Computed values

Q: What does r²SCAN+rVV10 give for monoclinic Sr2CaUAs4 in P2/m?
A: The nearest neighbours (U–As) is 2.73 Å, the nearest neighbours (Ca–As) is 2.97 Å and the nearest neighbours (Sr–As) is 3.07 Å.